Simulation summary

DD-PBE0 on HSE06 geometries run on silicon-I, C–Zn complex (C(i)–Zn(Si)), charge -1, spin 1/2, about C2v symmetry, nucleus: Si with 1 C at 1.80 Å and 3 Si at 2.33 to 2.46 Å, 1.8 Å from the atom with the most spin, mean of 2 alike (remark: a lower, rearranged state exists; the isotropic part lacks core polarization) finished: isotropic hyperfine constant a(²⁹Si) = 25.1 MHz, ²⁹Si anisotropic HFCC A_aniso (A∥ = A_iso + 2A_aniso) = -0.39 MHz